Relaxed structures from a DFT study of these cases:
- Ir in place of one Ru atom in the top plane of the Al/Ru-terminated RuAl(110) surface
- Ir in place of one Ru atom 2.1 Å below the Al/Ru-terminated RuAl(110) surface
- Ir in place of one Ru atom 4.2 Å below the Al/Ru-terminated RuAl(110) surface

They can include metastable forms, forms that only their symmetry keeps from distorting, and reference structures, such as a clean host or a free molecule. Many lattices were held, and may come from another functional. Learned potentials proposed many of the starting structures, and made any amorphous part.

A slab (36 Al, 1 Ir and 35 Ru atoms), relaxed in rev-vdW-DF2 with the first 24 atoms held:
72
Lattice="8.9748 0 0 -2.9916 8.4615 0 0 0 24.1" pbc="T T F"
Ru 4.487 0 5.5
Al 1.994 0.705 5.5
Ru -0.499 1.41 5.5
Al 5.983 2.115 5.5
Ru 3.49 2.821 5.5
Al 0.997 3.526 5.5
Ru -1.496 4.231 5.5
Al 4.986 4.936 5.5
Ru 2.493 5.641 5.5
Al 0 6.346 5.5
Ru -2.493 7.051 5.5
Al 3.989 7.756 5.5
Al 0 0 7.615
Ru 6.482 0.705 7.615
Al 3.989 1.41 7.615
Ru 1.496 2.115 7.615
Al -0.997 2.821 7.615
Ru 5.485 3.526 7.615
Al 2.992 4.231 7.615
Ru 0.499 4.936 7.615
Al -1.994 5.641 7.615
Ru 4.487 6.346 7.615
Al 1.994 7.051 7.615
Ru -0.499 7.756 7.615
Ru 4.487 0 9.723
Al 1.994 0.705 9.711
Ru -0.499 1.41 9.723
Al 5.983 2.116 9.712
Ru 3.491 2.82 9.724
Al 0.998 3.525 9.716
Ru -1.495 4.231 9.721
Al 4.986 4.936 9.713
Ru 2.492 5.641 9.721
Al -0.001 6.346 9.716
Ru -2.494 7.051 9.724
Al 3.989 7.756 9.712
Al 8.973 -0.001 11.843
Ru 6.482 0.705 11.83
Al 3.991 1.411 11.843
Ru 1.498 2.109 11.835
Al -0.996 2.82 11.839
Ru 5.484 3.525 11.832
Al 2.991 4.229 11.839
Ru 0.498 4.936 11.84
Al -1.994 5.642 11.839
Ru 4.487 6.347 11.831
Al 1.993 7.052 11.839
Ru -0.501 7.763 11.835
Ru 8.472 1.412 13.944
Al 5.981 2.112 13.938
Ru 3.492 2.824 13.944
Al 1.002 3.515 13.928
Ru 7.466 4.225 13.936
Al 4.986 4.936 13.937
Ru 2.505 5.646 13.937
Al -0.005 6.357 13.927
Ru 6.48 7.047 13.943
Al 3.99 7.759 13.938
Ru 1.499 8.459 13.944
Al 1.994 0.705 13.952
Ru 6.481 0.705 16.038
Ru 1.497 2.114 16.047
Ru 5.472 3.521 16.037
Ir 0.498 4.936 15.992
Ru 4.497 6.349 16.037
Ru -0.501 7.756 16.046
Al 0.003 0.004 16.055
Al 3.984 1.404 16.056
Al -0.999 2.826 16.067
Al 2.983 4.238 16.069
Al -1.989 5.633 16.068
Al 1.994 7.045 16.068

A slab (36 Al, 1 Ir and 35 Ru atoms), relaxed in rev-vdW-DF2 with the first 24 atoms held:
72
Lattice="8.9748 0 0 -2.9916 8.4615 0 0 0 24.1" pbc="T T F"
Ru 4.487 0 5.5
Al 1.994 0.705 5.5
Ru -0.499 1.41 5.5
Al 5.983 2.115 5.5
Ru 3.49 2.821 5.5
Al 0.997 3.526 5.5
Ru -1.496 4.231 5.5
Al 4.986 4.936 5.5
Ru 2.493 5.641 5.5
Al 0 6.346 5.5
Ru -2.493 7.051 5.5
Al 3.989 7.756 5.5
Al 0 0 7.615
Ru 6.482 0.705 7.615
Al 3.989 1.41 7.615
Ru 1.496 2.115 7.615
Al -0.997 2.821 7.615
Ru 5.485 3.526 7.615
Al 2.992 4.231 7.615
Ru 0.499 4.936 7.615
Al -1.994 5.641 7.615
Ru 4.487 6.346 7.615
Al 1.994 7.051 7.615
Ru -0.499 7.756 7.615
Ru 4.487 0.003 9.72
Al 1.993 0.704 9.713
Ru -0.499 1.41 9.725
Al 5.985 2.117 9.713
Ru 3.491 2.818 9.72
Al 0.997 3.527 9.715
Ru -1.495 4.231 9.725
Al 4.987 4.937 9.714
Ru 2.493 5.641 9.72
Al -0.001 6.346 9.714
Ru 6.481 7.052 9.725
Al 3.99 7.755 9.715
Ru 6.483 0.707 11.835
Al 3.989 1.41 11.844
Ru 1.495 2.113 11.835
Al -0.994 2.823 11.844
Ru 5.486 3.525 11.835
Al 2.994 4.222 11.826
Ru 0.498 4.937 11.835
Al -1.994 5.641 11.844
Ru 4.488 6.345 11.835
Al 1.993 7.06 11.826
Ru -0.499 7.757 11.835
Al 5.981 8.459 11.844
Al 1.997 0.706 13.939
Al 5.981 2.115 13.938
Ru 3.49 2.824 13.944
Al 0.993 3.518 13.941
Ru -1.492 4.23 13.949
Al 4.998 4.932 13.942
Ir 2.493 5.641 13.93
Al -0.011 6.35 13.941
Ru 6.479 7.052 13.95
Al 3.994 7.764 13.941
Ru 1.497 8.458 13.944
Ru -0.498 1.41 13.95
Ru 6.483 0.713 16.04
Ru 1.496 2.107 16.04
Ru 5.487 3.52 16.041
Ru 0.504 4.941 16.038
Ru 4.484 6.341 16.038
Ru -0.5 7.761 16.042
Al 3.989 1.41 16.05
Al -0.99 2.827 16.066
Al 2.993 4.225 16.07
Al -1.994 5.641 16.067
Al 1.995 7.057 16.07
Al 5.978 8.454 16.066

A slab (36 Al, 1 Ir and 35 Ru atoms), relaxed in rev-vdW-DF2 with the first 24 atoms held:
72
Lattice="8.9748 0 0 -2.9916 8.4615 0 0 0 24.1" pbc="T T F"
Ru 4.487 0 5.5
Al 1.994 0.705 5.5
Ru -0.499 1.41 5.5
Al 5.983 2.115 5.5
Ru 3.49 2.821 5.5
Al 0.997 3.526 5.5
Ru -1.496 4.231 5.5
Al 4.986 4.936 5.5
Ru 2.493 5.641 5.5
Al 0 6.346 5.5
Ru -2.493 7.051 5.5
Al 3.989 7.756 5.5
Al 0 0 7.615
Ru 6.482 0.705 7.615
Al 3.989 1.41 7.615
Ru 1.496 2.115 7.615
Al -0.997 2.821 7.615
Ru 5.485 3.526 7.615
Al 2.992 4.231 7.615
Ru 0.499 4.936 7.615
Al -1.994 5.641 7.615
Ru 4.487 6.346 7.615
Al 1.994 7.051 7.615
Ru -0.499 7.756 7.615
Ru 4.488 0.001 9.723
Al 1.995 0.706 9.712
Ru -0.498 1.411 9.723
Al 5.982 2.12 9.707
Ru 3.492 2.822 9.723
Al 0.998 3.525 9.712
Ru -1.495 4.232 9.723
Al 4.987 4.937 9.715
Ru 2.494 5.642 9.723
Al 0.001 6.348 9.712
Ru -2.493 7.052 9.723
Al 3.991 7.754 9.707
Al 0.013 0 11.841
Ir 6.484 0.708 11.837
Al 3.979 1.415 11.841
Ru 1.495 2.12 11.834
Al -0.991 2.831 11.841
Ru 5.486 3.527 11.835
Al 2.995 4.234 11.843
Ru 0.5 4.939 11.834
Al -1.994 5.643 11.842
Ru 4.49 6.349 11.835
Al 1.991 7.045 11.842
Ru -0.494 7.757 11.834
Ru 4.492 0.005 13.943
Al 1.997 0.709 13.937
Ru -0.497 1.414 13.943
Ru 3.493 2.823 13.943
Al 1 3.528 13.939
Ru -1.491 4.235 13.944
Al 4.989 4.94 13.94
Ru 2.494 5.645 13.945
Al 0.003 6.352 13.939
Ru -2.49 7.056 13.944
Al 5.983 2.127 13.954
Al 3.994 7.752 13.954
Ru 6.486 0.71 16.045
Ru 1.496 2.117 16.039
Ru 5.488 3.536 16.045
Ru 0.503 4.941 16.039
Ru 4.492 6.346 16.046
Ru -0.491 7.764 16.039
Al 0.003 0.003 16.054
Al 3.994 1.417 16.054
Al -0.994 2.825 16.055
Al 2.993 4.233 16.055
Al -1.988 5.649 16.054
Al 1.999 7.057 16.055
